DFT results

Formula & Symmetry & Case & Method & Result \\
\hline
orthorhombic ordered Sr$_{0.5}$Ca$_{0.5}$RuO$_3$ & Imm2 & +2% uniaxial strain along [100], other dimensions held & WC & density of states within about 0.2 eV of the Fermi level 0.507 states/eV per atom; spin polarisation near the Fermi level -31.79 %; largest spin moment on one atom 1.246 μB \\
cubic AlScY$_2$O$_6$ & Fm$\bar{3}$m & - & PET-OMat-S (machine-learned potential) & lowest optical phonon at the zone centre (negative if imaginary) -310.7 cm⁻¹ \\
trigonal AlGaBN$_3$ & P3m1 & - & HSE06@PBE & calculated smallest direct gap 4.796 eV \\
ordered Zr$_{0.5}$Ti$_{0.5}$Te$_2$ & - & nanosheet & DFT (LDA) & work function 5.1 eV \\